Calculated properties

Crystal	System	Theory	Remark	Result
the reaction H2* + I* → HI* + H* on Al/Sc-terminated Al3Sc(111) precovered with 6.0 I per nm²	1.16 nm² cell	rev-vdW-DF2	this method missed its lab check on clean surfaces' barriers; the barrier may be too high, as the path starts above the reactants' lowest state	transition-state energy relative to the separately adsorbed reactants 1.11 eV; reverse reaction barrier with respect to separately adsorbed products 0.44 eV
amorphous form of Ga2O3	O atom (bonded to 3 Ga; 2.83 Å from the defect) at an O vacancy holding one H (charge -1; as H on metal; the missing O was bonded to 3 Ga; nearest metals Ga at 1.4 Å, Ga at 1.7 Å, Ga at 2.1 Å, Ga at 3.1 Å and Ga at 3.5 Å)	LAK on r2SCAN geometries	such values missed their lab check; a learned potential made the glass; metals trap two of the electrons	nuclear quadrupole coupling constant C_Q of ¹⁷O 4.77 MHz
Ca-Sn codoped zincblende AlN with 25% and 25% of the cations replaced, respectively	unstressed, disorder represented by a single Al24Ca12Sn12N48 quasirandom cell	DFT-r2SCAN	not checked against measurements	energy relative to the wurtzite phase 75.1 meV per formula unit
chlorinated rutile TiO2(110) surface with 2.6 terminal and 2.6 bridging Cl atoms per nm²	etch step *TiCl2 + *O + HF(g) + HF(g) → *TiCl2-F + *O-H + HF(g), where F is shared with Ti (HF splitting its H-F bond over TiCl2 and O, with a second HF as the proton's relay), Ti–O = 1.83/1.84/1.96/2.01 Å and Ti–Cl = 2.47/2.50 Å for one Ti of the site before the step, 1.15 nm² supercell	HSE06-D3(BJ)//r2SCAN+rVV10	not checked against measurements; a barrierless path may exist; a higher saddle may lie on the way; includes the strain of a crowded layer; sensitive to the slab's thickness; the barrier may be largely the molecule's release from another site; the saddle covers only a later part of the step	ΔE‡ relative to the adsorbed state 1.75 eV; saddle-point energy relative to the separated reactants 0.05 eV
WSe2	Se primary knock-on atom (PKA), 2H phase, one run with a 46.9 eV PKA bonded to 3 W atoms, 150-atom cell at 0 K, r2SCAN+rVV10 lattice constants, PKA launched ~3° off [000-1] and 128° from the vector to a bonded neighbour, aimed 0.2 Å wide of the W atom 4.9 Å in front	r2SCAN molecular dynamics	-	elapsed time t at peak PE 128.7 fs; distance between the recoiling atom and its original site at the time of maximum PE 1.80 angstrom; d_min(Se–Se) reached in the cell 1.91 angstrom; shortest Se-W interatomic distance in the supercell during the trajectory 1.61 angstrom; d_min(W–W) reached in the cell 2.70 angstrom
(101)-oriented alpha-cristobalite SiO2 with 4.9 Q3 Si-OH surface sites per nm²	band of the O-H stretch of weakly hydrogen-bonded OH bonded to Si (the lower in wavenumber of 2 such; one mode per cell) at the reacting site before the step O-H* + Ru(EtCp)(dmpd) → O-Ru(dmpd)* + EtCpH (dmpd = 2,4-dimethylpentadienyl), simulation cell of 1.6 nm²	rev-vdW-DF2	-	⟨d⟩ of the stretching bonds 0.981 angstrom
Si(110) surface with each topmost Si atom bonded to one H atom	etch step (*Si)(*SiH)2Si• + SF6(g) → (*Si)(*SiH)2SiF + SF5(g) (the dangling bond taking F from SF6), in-plane cell area of 1.25 nm²	rev-vdW-DF2//r2SCAN+rVV10	r2SCAN+rVV10 missed its lab check on barriers; semilocal DFT tends to lower or remove radicals' barriers	intrinsic activation barrier (referenced to the adsorbed reactants) 0.01 eV; saddle-point energy relative to the separated-reactant asymptote -0.17 eV; backward barrier from the surface-bound products 1.76 eV; overall activation energy (maximum energy rise from any state to any later state, desorption included) 0.28 eV
clean (111) surface of aluminum	C atom (in C6H18N3Sn; bonded to 3 H and N; one of 6 alike) of reacted Sn(NMe2)4 (split into C6H18N3Sn (on Al) and C2H6N (on Al)), surface concentration Γ = 0.91 nm⁻²	r2SCAN on r2SCAN+rVV10 geometries	other products may be lower	C Bader charge (ground state) 0.30 e; QTAIM charge of C in the presence of the core hole, including the hole's charge -0.80 e; change in adsorbate Bader electron population from the ground state to the core-hole state (overestimates electron transfer) 0.58; max–min spread in initial-state C 1s chemical shifts among like atoms 0.29 eV
the gas-phase ligand exchange Ti(CH3)2CpCl + Al(CH3)3 → Ti(CH3)3Cp + Al(CH3)2Cl	-	ωB97X-D3(BJ)	-	activation entropy ΔS‡ at 298 K and 1 bar for the singlet pathway from isolated reactants -198.7 J/(mol K); ΔE_ZPE (singlet TS minus separated reactants) 8.4 kJ/mol
amorphous gallium zinc oxide with an atomic Ga:Zn ratio of 5:1	Ga atom (bonded to 5 O; 3.38 Å from the defect) at an O vacancy (charge +2; the missing O was bonded to 2 Ga and 1 Zn; nearest metals Ga at 1.6 Å, Ga at 2.4 Å, Zn at 2.8 Å, Ga at 3.4 Å and Ga at 3.6 Å)	HSE06 on r2SCAN geometries	such values missed their lab check; a learned potential made the glass	⁷¹Ga quadrupole coupling C_Q (eQV_zz/h) 5.7 MHz
orthorhombic Hf0.5Zr0.5O2(100) slab supported on non-crystalline SiO2	O atom (bonded to 1 Al at 1.74 Å and 1 Zr at 1.89 Å with an angle of 126°; bonded to the added Al; 0.5 Å into the orthorhombic Hf0.5Zr0.5O2 from the interface) at an O vacancy with 2 Al in place of Hf and Zr beside it (charge -2; 1.0 Å into the orthorhombic Hf0.5Zr0.5O2 from the interface) in a stack	HSE06 ΔSCF	atoms' shifts narrowly missed their lab check; one small model of the interface; the alloy is an ordered stand-in	ΔEB(O 1s) relative to the same atom in the defect-free system -0.64 eV
2-atom Rh cluster on hydroxylated monoclinic HfO2(-111), with 2.3 terminal OH and 2.3 bridging OH per nm²	lowest-energy isomer identified, without surface reaction	DFT-PBEsol	the same calculation in r2SCAN+rVV10 missed its lab check; may include a change of the surface itself; rests on an intact structure that is metastable against reacting with the surface	island binding energy per atom with respect to well-separated adatoms (> 0 if bound) 0.26 eV; energy to remove one atom from the cluster as an isolated adatom 0.51 eV